| Crystal | Case | Method | Remark | Final-state Bader charge of O, including the core-hole charge [e] | Core-hole-induced increase in the adsorbate's Bader electron count (overestimates CT) |
|---|---|---|---|---|---|
| fluorinated monoclinic HfO₂(-111) surface (18.3 F/nm²) | O atom (bonded to O and 3 Hf of the surface) of adsorbed atomic O, coverage 0.76 per nm² | r²SCAN on r²SCAN+rVV10 geometries | the surface is metastable, as it has a lower form; a bond of the surface opens; less sure, as electrons probably drifted into a level that the hole pulls down | -0.41 | 0.75 |